Simulation summary

Compound, Symmetry, Method, Remark, Theoretical least direct gap [eV]
RbBS₂, R-3c, HSE06, -, 3.86
NbNS, P3m1, HSE06, -, 1.48
LiCoBeH6, F-43m, HSE06, -, 4.75
Tl3TmTeSe5, Cm, HSE06, 4f levels left out, 0.88
BaTm₂NiO₅, Immm, r2SCAN+U, 4f levels left out, 3.01
HfMoO4(TeO3), P21/m, HSE06, -, 5.21
HgCdSe₂, C2/c, HSE06, -, 1.75
Ag₇Ge₂Cl₁₁, C2/m, r2SCAN, -, 1.32